Computed values

crystal, case, method, remark, result
"dehydrated a-SiO2 surface carrying free OH groups (1.4 per nm²) alongside strained, exposed Si atoms", "C atom (bonded to 2 H, O and C; one of 3 alike) of intact adsorbed (3-aminopropyl)triethoxysilane, areal coverage of 0.69 per square nanometer", r2SCAN ΔSCF on r2SCAN+rVV10 geometries, "not checked against measurements; one small patch, and a learned potential made the glass; the surface is metastable, as it has a lower form", "core-level C 1s binding-energy shift (relative to C bonded to 2 H, O and C in gaseous APTES) 0.75 eV; initial-state part of the C 1s shift (relative to C bonded to 2 H, O and C in gaseous APTES) 1.34 eV; final-state (screening) part of the C 1s shift (relative to C bonded to 2 H, O and C in gaseous APTES) -0.59 eV"
"HfO2(001) (monoclinic, hydroxylated, bridging OH at 7.6 nm⁻²)", "C atom (in C8H25N4Sn; bonded to 3 H and N; one of 8 alike) of reacted Sn(NMe2)4 (turned into C8H25N4Sn (with H from the slab, on Hf and O)), areal coverage of 0.95 per square nanometer", PBEsol ΔSCF on r2SCAN+rVV10 geometries, not checked against measurements; other products may be lower, C 1s binding energy shift with respect to C bound to 3 H and one N in gas-phase TDMASn -0.09 eV
bare (10-10)-oriented β-Si3N4 surface, "C atom (bonded to 2 C and N) of intact adsorbed aniline, areal coverage of 0.76 per square nanometer", HSE06 ΔSCF on r2SCAN+rVV10 geometries, "not checked against measurements; at best metastable, as a reacted form is lower; a bond of the surface opens; less sure, as electrons probably drifted into a level that the hole pulls down", C 1s XPS chemical shift with respect to aniline in the gas phase (C bonded to N and 2 C) 1.71 eV
amorphous Al2O3 with a surface OH density of 7.2 nm⁻², "C atom (bonded to 3 H and C; 5.3 Å above the adsorbate-free surface's top heavy atom; one of 3 alike) of intact adsorbed Zr(NEtMe)4, areal coverage of 0.45 per square nanometer", r2SCAN ΔSCF on r2SCAN+rVV10 geometries, "not checked against measurements; one small patch, and a learned potential made the glass; the surface is metastable, as it has a lower form; at best metastable, as a reacted form is lower; a bond of the surface opens", C 1s chemical shift with respect to C bonded to 3 H and C in TEMAZ vapor 0.10 eV; initial-state part of the C 1s shift (relative to C bonded to 3 H and C in gaseous Zr(NEtMe)4) 0.66 eV; final-state (screening) part of the C 1s shift (relative to C bonded to 3 H and C in gaseous Zr(NEtMe)4) -0.56 eV
hydrogen-passivated Ge(100)-2×1 surface with a single H on every dimer atom, "C atom (in C6H18N3Ti; bonded to 3 H and N; one of 6 alike) of the adsorbed product of the step Ge-H* + Ti(NMe2)4 → Ge-Ti(NMe2)3* + HNMe2, areal coverage of 0.78 per square nanometer", r2SCAN ΔSCF on r2SCAN+rVV10 geometries, not checked against measurements; the product may have lower forms, "C 1s core-level shift vs. C bonded to 3 H and N in gas-phase Ti(NMe2)4, averaged over 8 such atoms 0.05 eV; initial-state part of the C 1s shift (relative to C bonded to 3 H and N in gaseous Ti(NMe2)4, a mean over 8 such atoms) 1.11 eV; final-state (screening) part of the C 1s shift (relative to C bonded to 3 H and N in gaseous Ti(NMe2)4, a mean over 8 such atoms) -1.06 eV"
fluorine-passivated Si(100)-2×1 surface with a single F on every dimer atom, "C atom (in C9H17N2Zr; bonded to H, 2 C and Zr; one of 5 alike) of reacted ZrCp(NMe2)3 (split into C9H17FN2Zr (with F from the slab, on F) and C2H6N (on Si)), areal coverage of 0.85 per square nanometer", PBEsol ΔSCF on r2SCAN+rVV10 geometries, not checked against measurements; other products may be lower, "C 1s ΔBE relative to C bonded to H, 2 C and Zr in gaseous CpZr(NMe2)3 0.32 eV"
adsorbate-free Mo (110) facet, "C atom (bonded to 2 H, N and C; one of 2 alike) of intact adsorbed SiH3(NEt2), areal coverage of 0.89 per square nanometer", PBEsol ΔSCF on r2SCAN+rVV10 geometries, "not checked against measurements; at best metastable, as a reacted form is lower", "core-level C 1s binding-energy shift (relative to C bonded to 2 H, N and C in gaseous SiH3(NEt2), after adding the adsorbate-free surface's work function) -1.20 eV"